formula & symmetry & functional & E_f [eV/atom] \\
\hline
Cs4SnGeCl12 & R-3m, no. 166 & DFT-r2SCAN & -1.73 \\